DFT results

CsLiHgTe2 [I-4m2], Au substituting for Hg, 1 in 5 / PET-OMat-S (machine-learned potential) / substitutional energy: 0.5 eV
Ba3Si2As4 [C2/c], Pb substituting for As (next to 2 Si), 1 in 16 / r²SCAN / substitutional energy: 2.0 eV
PtNi<sub>3</sub>Al<sub>4</sub> [#139], In-for-Al substitution, 1/16 substitution / PET-OMAD-S (machine-learned potential) / substitutional energy: 1.4 eV
P<sub>2</sub>Se [#11], Si-for-P substitution (next to 3 P), 1/16 substitution / SevenNet-0+D3(BJ) (machine-learned potential) / substitutional energy: -0.1 eV
Fe<sub>3</sub>PtPdNi<sub>3</sub> [#99], Ag-for-Pd substitution, 1/4 substitution / r²SCAN / substitutional energy: 1.3 eV
CeRh<sub>2</sub>Si<sub>2</sub> [#139], Co-for-Rh substitution, 1/10 substitution / PBEsol / substitutional energy: 0.8 eV
TaNb<sub>2</sub>WS<sub>8</sub> [#25], Br-for-S substitution (next to 1 Nb and 2 Ta), 1/16 substitution / r2SCAN+D3(BJ) / substitutional energy: -0.4 eV
squaric acid (C<sub>2</sub>HO<sub>2</sub>), Br-for-O substitution (site 4 of 4), 1/16 substitution / LDA (remark: doubtful: it includes the strain energy of another functional's geometry) / substitutional energy: 4.3 eV
GaAlP<sub>2</sub> [#156], B-for-Al substitution (site 3 of 4), 1/16 substitution / PET-OMat-S (machine-learned potential) / substitutional energy: 1.9 eV
Th2S3-type titanium sesquioxide, Hf-for-Ti substitution (site 2 of 2), 1/16 substitution / HSE06 (remark: doubtful: it includes the strain energy of another functional's geometry) / substitutional energy: -0.2 eV
antiperovskite tetracobalt nitride, C-for-N substitution, 1/8 substitution / LDA (remark: doubtful: it includes the strain energy of another functional's geometry) / substitutional energy: 1.4 eV
Ba2Ag4Sn3Bi [P-4m2], Sb substituting for Sn (4-fold site), 1 in 12 / mBEEF (remark: doubtful: it includes the strain energy of another functional's geometry) / substitutional energy: -0.1 eV
InGaSb<sub>2</sub> [#160], Pb-for-In substitution (site 2 of 2), 1/8 substitution / r²SCAN / substitutional energy: 1.1 eV
Sr<sub>2</sub>CaNAs [#74], Bi-for-As substitution, 1/8 substitution / rev-vdW-DF2 (remark: doubtful: it includes the strain energy of another functional's geometry) / substitutional energy: 0.4 eV
Ta<sub>2</sub>WSnS<sub>8</sub> [#1], N-for-S substitution (site 4 of 8), 1/16 substitution / optB88-vdW (remark: doubtful: it includes the strain energy of another functional's geometry) / substitutional energy: 0.8 eV
Mg<sub>3</sub>ZrCu<sub>4</sub> [#166], Mo-for-Zr substitution, 1/4 substitution / HSE06 (remark: doubtful: it includes the strain energy of another functional's geometry) / substitutional energy: 1.9 eV
ZnO2 [Pa-3], Ge substituting for Zn, 1 in 8 / PBEsol / substitutional energy: 1.6 eV
BaLaTi2O6 [P4/mmm], Hf substituting for Ba, 1 in 4 / r2SCAN+SOC (remark: doubtful: it includes the strain energy of another functional's geometry) / substitutional energy: 5.1 eV
Cd<sub>3</sub>SeTe<sub>2</sub> [#9], As-for-Se substitution, 1/6 substitution / r²SCAN / substitutional energy: 2.1 eV
CoPtO<sub>4</sub> [#109], Al-for-Co substitution, 1/4 substitution / PBEsol / substitutional energy: -5.0 eV
InGa<sub>3</sub>P<sub>4</sub> [#38], Cd-for-In substitution, 1/4 substitution / r2SCAN+rVV10 / substitutional energy: 1.2 eV
open-framework silicon (Si24) [#63], substitutional Re (site 2 of 3), 1/36 substitution / r²SCAN / substitutional energy: 3.1 eV
Cd<sub>7</sub>Se<sub>6</sub>Te [#160], Cu-for-Cd substitution (site 5 of 7), 1/21 substitution / PET-OMat-S (machine-learned potential) / substitutional energy: 1.4 eV
delafossite ScCuO2 [R-3m], Lu substituting for Sc, 1 in 7 / r2SCAN+D3(BJ) / substitutional energy: 0.2 eV